We ran PBEsol on GaMo4Ge (P4/mmm) and found that its incompressibility is 224 GPa.
When Zn2CdS3 (I-4m2) is calculated with LDA, the incompressibility is 80 GPa.
When GaIn5As6 (P31m) is calculated with PET-OMat-S (machine-learned potential), the incompressibility is 49 GPa.
When ordered Mg0.5Zn0.5La (Fm-3m) is calculated with MACE-MPA-0 (machine-learned potential), the incompressibility is 39 GPa.
When Lu4Pd3PtBi4 (P-43m) is calculated with r²SCAN, the incompressibility is 93 GPa.
When Pd2AgGa (I4/mmm) is calculated with PBEsol, the incompressibility is 167 GPa.
When NaBC (P-6m2) is calculated with PET-OMAD-S (machine-learned potential), the incompressibility is 193 GPa.
We ran MACE-MPA-0 (machine-learned potential) on TaVTi4Ga2 (I4/mmm) (remark: doubtful: it relaxed to a cell whose proportions differ from the given one's by over 8%) and found that its incompressibility is 129 GPa.